DFT results

| Formula | System | Method | Nearest Si neighbor distance of the Cu solute [Å] | Nearest Ni neighbor distance of the Cu solute [Å] | Bader charge of solute Cu [e] | Site volume of the Cu solute from Voronoi tessellation [Å^3] |
|---|---|---|---|---|---|---|
| Cu replacing Si at the (111) twin boundary in NiSi with the MnP structure | site of lowest segregation energy, one solute atom per 1.14 nm² | r²SCAN | 2.19 | 2.36 | -0.14 | 13.0 |